{"formula": "Ti2SbS", "sg": "No. 160", "case": "neutral antimony-site vacancy (V_{Sb}), 52-atom cell, from the pure elements", "xc": "r2SCAN meta-GGA", "remark": "doubtful", "formation energy [eV]": 2.0}
{"formula": "PtPd5Ag4", "sg": "No. 123", "case": "neutral oxygen at an interstitial site (O_{i}), 40-atom cell, from the pure elements", "xc": "r2SCAN meta-GGA", "formation energy [eV]": 1.1}